## CuPt3 in P4/mmm
r²SCAN results
remark: doubtful
density of states within about 0.2 eV of the Fermi energy: 1.315 states/eV per atom
mean carrier speed at the Fermi energy: 3.573 10⁵ m/s

## TaTiVSi6 in Fmm2
vdW-DF results
atomic volume: 14.6 Å3/atom